Calculated properties

cyclo[C(CH2CH2)CHCHCHCH](ads) + O(ads) → cyclo[C(CH2CH)CHCHCHCH](ads) + OH(ads) on Ir(100) by harmonic transition-state theory on rev-vdW-DF2 (remark: this method missed its lab check on barriers) => log10 of the backward rate constant in s⁻¹ (300 °C, per site at unit coverages) 3.8
HfO2:(Al,Ta) in the polar Pca2₁ phase, on 6.25% and 6.25% of cation sites respectively, clamped to the polar phase's (001) plane at -2% biaxial strain, in its own lowest orientation, one quasi-random Hf28Al2Ta2O64 cell by r²SCAN+rVV10 => mean Bader charge of Al 2.60 e, mean Bader charge of Hf 2.73 e, mean Bader charge of Ta 3.04 e, mean Bader charge of O -1.37 e
hydroxylated (-111) face of monoclinic-phase HfO2 bearing 2.3 terminal and 2.3 bridging OH groups per square nanometer, intact adsorbed Ti(OMe)4, coverage 0.76 per nm² by r²SCAN on r²SCAN+rVV10 geometries (remark: a bond of the surface opens) => shift of the vacuum level by the adsorbate (relative to the adsorbate-free surface) -1.24 eV
cubic yttria in Ia-3, point defect Co_{Y}, on the Y site with 6 O neighbours at a mean 2.28 Å, net spin 6 μB at charge +2 and 5 μB at charge +1, in a metastable form at charge +1 by DD-r²SCAN (remark: the same atoms are lower as another defect; the spin is unsure; a lower electronic state was found; the host also self-traps holes; such barriers missed their lab check, and real ones can be far lower) => Marcus capture barrier (hole capture at charge +1) 0.00 eV
amorphous ZrO2 on amorphous Al2O3, O vacancy (charge 0; 0.9 Å into the amorphous Al2O3 from the interface; nearest its centre are Al at 1.9 Å, Zr at 2.3 Å and O at 2.4 Å) in a stack by PBEsol on HSE06 geometries (remark: atoms' shifts narrowly missed their lab check; one small model of the interface; includes a wider rearrangement of the stack) => initial-state O 1s binding-energy shift caused by the defect (one atom 3.4 Å from the defect's centre, the highest in value of 3 sorts there) 0.56 eV, initial-state Zr 3d binding-energy shift caused by the defect (one atom 3.4 Å from the defect's centre) 0.32 eV, initial-state Zr 3d binding-energy shift caused by the defect (one atom 3.5 Å from the defect's centre) -0.10 eV, initial-state O 1s binding-energy shift caused by the defect (one atom 3.5 Å from the defect's centre) -0.01 eV, initial-state Al 2p binding-energy shift caused by the defect (one atom 3.5 Å from the defect's centre) 0.32 eV
NbN in Fm-3m, in uniaxial strain normal to (110), lateral lattice held by r2SCAN (remark: in r2SCAN the structure is unstable, or nearly so, even before it's strained) => distance between the Nb-N neighbours that the load stretches most (at 0% tensile strain) 2.206 Å, distance between the Nb-N neighbours that the load stretches most (at 1.2% tensile strain) 2.219 Å, distance between the Nb-N neighbours that the load stretches most (at 3% tensile strain) 2.239 Å, distance between the Nb-N neighbours that the load stretches most (at 6% tensile strain) 2.273 Å, distance between the Nb-N neighbours that the load stretches most (at 9% tensile strain) 2.307 Å, distance between the Nb-N neighbours that the load stretches most (at 12% tensile strain) 2.342 Å
iridium interstitial in amorphous Y2Si2O7, charge +3, mean over cells' lowest sites by r2SCAN (remark: a learned potential made the glass) => Bader charge of Ir 1.40 e, net spin moment 0.0 μB
single Re adatom on one-layer MoS2, unreacted with the surface by PBEsol (remark: the same calculation in r2SCAN+rVV10 missed its lab check; the intact adatom is only metastable) => binding energy against the free atom (positive if bound) 2.49 eV
wet-etch step in which aqueous OH⁻ breaks the Si-O bond of the SiO2 cluster model SiF3-OSi(OH)3, 4 further explicit waters, etchant at 1 mol/L, associative path by PBE0-D3(BJ)/SMD//B3LYP-D4 (remark: this method missed its lab check) => Gibbs energy barrier at 25 °C (largest rise from the reactants or any minimum reached first) 65.6 kJ/mol, log10 of the Eyring rate per bond in s⁻¹ (25 °C, 1 mol/L of etchant) 1.3
a-Si3N4 (4.3 F nm⁻², 4.3 NH nm⁻²), etch step (*N)2SiF2 + H(g) → (*N)SiHF2 + *N• (H• breaking the Si-N back bond, from the Si side; once the site has reacted with 1 HF), at a site with one Si that starts bonded to F at 1.58, F at 1.58, N at 1.72 and N at 1.74 Å, whose 1.74 Å bond breaks, 1.16 nm² cell by r²SCAN+rVV10 (remark: one patch of a glass that a learned potential made; one site of one small amorphous model; the surface is metastable, as it has a lower form) => highest occupied level of the slab (before the step, relative to vacuum) -6.28 eV, lowest unoccupied level of the slab (before the step, relative to vacuum) -2.10 eV
homogeneous gas-phase protolytic reaction between Ta(CH3O)3(OH)2 and H2O producing Ta(CH3O)2(OH)3 and CH3OH by ωB97X-D3(BJ) => Ta-O distance (reacting bond in the first reactant) 1.89 Å, Ta-O Mayer bond order (reacting bond in the first reactant) 1.10, Hirshfeld charge on the Ta in the first reactant 0.87 e, H-O distance (reacting bond in the second reactant) 0.96 Å, H-O Mayer bond order (reacting bond in the second reactant) 1.00
amorphous In-Ga-Zn oxide (In:Ga:Zn = 1:1:4), Zn atom (with a share of the trapped electrons; neighbours O at 1.97, 2.09 and 2.11 Å; nearest metal Zn at 2.42 Å; 1.53 Å from the defect) at an O vacancy with one H 4.2 Å away (charge -1; as H on metal; the missing O was bonded to 4 Zn; the metals nearest to the vacant site are Zn at 1.5 Å, Zn at 1.7 Å, In at 2.1 Å, Zn at 2.7 Å and Zn at 3.3 Å) by HSE06 ΔSCF on r²SCAN geometries (remark: not checked against measurements; a learned potential made the glass; it may ionize in a larger cell; metals trap two of the electrons, and in HSE06 such forms are almost never as stable as charge +1; without the cell's charged background, about 0.2 eV higher per unit of positive charge) => core-level Zn 2p binding-energy shift (relative to its element's mean in the defect-free film) -0.37 eV
pristine Pd(111), ordered monolayer of the amine C12H27N (R-NH2 → RNH2*, R = dodecyl) by optB88-vdW on rev-vdW-DF2 geometries (remark: this kind of calculation missed its lab check; r2SCAN+rVV10's magnetism here may be an artefact) => packing density with the lowest energy per molecule (out of 3.81, 4.36 and 5.09) 3.81 molecules/nm²
a-In-Ga-O (cation ratio In:Ga = 2:1), O atom (bonded to 3 In and 1 Ga; 3.97 Å from the defect) at an O vacancy holding two H (charge 0; as two H on metals; the missing O was bonded to 2 In and 2 Ga; nearest metals In at 1.9 Å, Ga at 2.1 Å, In at 2.1 Å, Ga at 2.9 Å and Ga at 3.4 Å) by HSE06 on r²SCAN geometries (remark: such values missed their lab check; a learned potential made the glass; includes a lasting rearrangement of the glass; the sign means little, as η is near 1) => quadrupole coupling C_Q of ¹⁷O 1.65 MHz
hexagonal GaN (P63mc) with Hg substituting for 2.78% of the Ga atoms (1.2×10²¹ cm⁻³), periodic array of neutral dopants, at the undoped r2SCAN lattice, no spin-orbit coupling by LAK on r²SCAN geometries (remark: not checked against measurements; its carriers are neither clearly free nor bound) => shift of the conduction band edge on doping (aligned at the host's cores) -0.044 eV, spectral weight kept by the conduction band edge 99 %, share of the conduction band edge on Hg 2.9 %, spin splitting of the conduction band edge (minority minus majority) 0.037 eV
amorphous In-Ga-Zn oxide (In:Ga:Zn = 5:1:6), In atom (bonded to 5 O; 3.16 Å from the defect) at interstitial H (charge +1; as a hydroxyl; nearest metals Ga at 2.4 Å, In at 2.6 Å, Zn at 2.9 Å, In at 3.1 Å and In at 3.2 Å) by HSE06 on r²SCAN geometries (remark: such values missed their lab check, which had only other elements; a learned potential made the glass) => quadrupole coupling C_Q of ¹¹⁵In 316 MHz
a 6-atom Sb cluster on bare rutile TiO2(110), lowest flat-lying form by r²SCAN+rVV10 (remark: depends on the slab's thickness) => shortest Sb-Sb distance within the cluster 2.72 Å, shortest distance to a surface O atom 2.07 Å, net Bader charge on the cluster 1.03 e, net Hirshfeld spin moment on the cluster 0.0 μB, adhesion energy against the free cluster frozen in this shape (positive if bound) 3.44 eV
4H-silicon carbide, H_{i}-V_{C} complex, on the quasi-cubic site of C, net spin 1 μB at charge 0 and 0 μB at charge -1 by HSE06 (remark: such energies were too low in their lab check) => vertical emission energy if radiative (electron capture at charge 0) 0.12 eV, vertical photoionization energy (electron release from charge -1) 0.99 eV, vertical emission energy if radiative (hole capture at charge -1) 2.15 eV, vertical photoionization energy (hole release from charge 0) 3.02 eV
a Ge vacancy near the interface of HfO2/SiO2 on Si0.75Ge0.25(001) strained to Si, 3.1 Å into the Si0.75Ge0.25 from interface 4, the lower (001) face of Si0.75Ge0.25 against SiO2, at a site bonded to 2 Ge + 2 Si by r2SCAN (remark: one site in one model; one charge is only metastable; not converged with the cell's size; the same calculation in HSE06 missed its lab check) => transition level above valence band of Si0.75Ge0.25 (+1/0) -0.11 eV
pseudomorphic Al0.25Ga0.75N on GaN(0001), Al atom (bonded to 4 N at 1.87 to 1.91 Å; 2.3 Å from the defect's centre; 0.9 Å into the Al0.25Ga0.75N from the interface at the N face (000-1) of GaN) at interstitial H (charge +1; 2.3 Å into the Al0.25Ga0.75N from the interface at the N face (000-1) of GaN) in a stack by PBEsol ΔSCF on HSE06 geometries (remark: atoms' shifts narrowly missed their lab check; one small model of the interface; the alloy is an ordered stand-in; the frozen core made Al's shifts 12% off in test molecules) => core-level Al 2p binding-energy shift (relative to the mean line inside the Al0.25Ga0.75N without the defect) 0.32 eV, initial-state part of the Al 2p shift (relative to the mean line inside the Al0.25Ga0.75N without the defect) 0.30 eV, final-state (screening) part of the Al 2p shift (relative to the mean line inside the Al0.25Ga0.75N without the defect) 0.02 eV
H-covered InN(000-1), reaction Ga(C2H5)3(g) + H* → Ga(C2H5)2* + C2H6(g) (exchange with a surface group; the molecule's C atom bonds to the surface group's H atom, and the rest of the molecule stays on the surface) at a surface N atom, H on three top atoms in four, 1.30 nm² cell by transition-state theory on r²SCAN+rVV10 (remark: not checked against measurements) => log10 of the rate constant of crossing the barrier in s⁻¹ (from the adsorbed state, 400 °C) 3.4, log10 of the rate constant of crossing the barrier in s⁻¹ (from the adsorbed state, 550 °C) 5.3, log10 of the rate constant of crossing the barrier in s⁻¹ (from the adsorbed state, 700 °C) 6.5
a-Ga-Zn-O (cation ratio Ga:Zn = 1:2), O atom (bonded to 2 Ga and 1 Zn; 2.76 Å from the defect) at an O vacancy (charge +2; the missing O was bonded to 1 Ga and 3 Zn; nearest metals Ga at 1.8 Å, Zn at 2.2 Å, Zn at 2.3 Å, Zn at 2.3 Å and Zn at 3.1 Å) by LAK on r²SCAN geometries (remark: such values missed their lab check; a learned potential made the glass) => quadrupole coupling C_Q of ¹⁷O 4.43 MHz
a-In-Ga-O (cation ratio In:Ga = 1:5), O atom (neighbours Ga at 1.87 Å (which has 5 O), Ga at 1.95 Å (6 O), Ga at 2.06 Å (6 O), Ga at 2.09 Å (5 O)), defect-free, quenched sample 2, 1 eV broadening, energy scale calibrated to ZnO's measured peak by r²SCAN with half a core hole (remark: such values missed their lab check; a learned potential made the glass) => onset of the O K-edge absorption (where the cross-section reaches 0.25 Mb) 533.18 eV, centroid of the O K-edge absorption (over 528 to 548 eV) 539.68 eV, peak energy of the O K-edge absorption (1st of 3 peaks) 535.6 eV, peak energy of the O K-edge absorption (2nd of 3 peaks) 538.0 eV, peak energy of the O K-edge absorption (3rd of 3 peaks) 541.5 eV
Ru diffusion along the coincidence-site-lattice interface between Rh(111) and O-terminated α-quartz SiO2(0001), matched at 13:4 surface cells, rotated by 13.9°, SiO2 strained by -1.5% and -1.5% by RPBE (remark: the same calculation in r2SCAN missed its lab check; an idealized interface) => activation energy including any defect formation (along [-101]) 2.68 eV, activation energy including any defect formation (along [1-21]) 2.68 eV
elementary step NH3* → NH2* + H* on NH-covered Ru(10-15) with 8.9 preadsorbed NH per nm², 1.35 nm² cell by rev-vdW-DF2 (remark: not checked against measurements) => reaction energy (each species adsorbed separately) -0.31 eV
AlN (aluminum nitride), Zr_{Al}-Sc_{Al} complex, charge +1 by r2SCAN (remark: such values missed their lab check) => initial-state N 1s binding-energy shift from the perfect crystal (one atom 4.2 Å from the defect's centre) 0.84 eV
gaseous CFBr2, name: dibromofluoromethyl radical by binary-encounter-Bethe (BEB) theory on Hartree-Fock orbitals with an ωB97M-V threshold (remark: this method missed its lab check) => peak total electron-impact ionization cross section 9.85 Å²
zinc-blende SiGe in F-43m, Y on Si's site, an ordered alloy, charge 0, spin 1/2, about Cs symmetry, nucleus: Ge with 4 Si at 2.40 to 2.42 Å, 3.24 Å from the atom with the most spin by r²SCAN on HSE06 geometries (remark: sensitive to the k-mesh) => net spin on the atom (in its Voronoi cell) 0.019 electrons
HfSiO4 (hafnium orthosilicate) in I41/amd, point defect Sb_{Hf}, charge -2, spin 1/2, about D2d symmetry, nucleus: Si with 4 O at 1.61 to 1.63 Å, 3.66 Å from the atom with the most spin, mean of 4 alike by r²SCAN on HSE06 geometries (remark: this charge is never the stable one; the isotropic part lacks core polarization) => isotropic ²⁹Si hyperfine coupling a 1.65 MHz, axial ²⁹Si hyperfine coupling b (A∥ = a + 2b) -0.21 MHz
cubic Sc2O3 in Ia-3, Si on O's site by G₀W₀@r²SCAN + r²SCAN relaxation energies (remark: a charge may not be stable; the host's gap may be too narrow; not converged with the cell's size; not checked against measurements) => transition level above valence band (0/-1) 5.11 eV, transition level above valence band (-1/-2) 5.21 eV
amorphous Ga2O3, Ga atom (bonded to 5 O; to 4 O without the defect; 3.99 Å from the defect) at interstitial H (charge -1; as H on metal; nearest metals Ga at 1.5 Å, Ga at 2.2 Å, Ga at 2.7 Å, Ga at 2.8 Å and Ga at 2.9 Å) by LAK on r²SCAN geometries (remark: such values missed their lab check; a learned potential made the glass; usually not the lowest form at this charge) => quadrupole coupling C_Q of ⁷¹Ga -12.2 MHz
[MoO(C3H2O4)(OH)(H2O)2] (solvent: water), octahedral, doublet, ligand bound by 2 carboxyl O; ligand, in any protonation state: malonate by ωB97M-V/SMD//B3LYP-D4 with 12 explicit outer waters => total intrinsic atomic orbital charge on the outer waters 0.14 e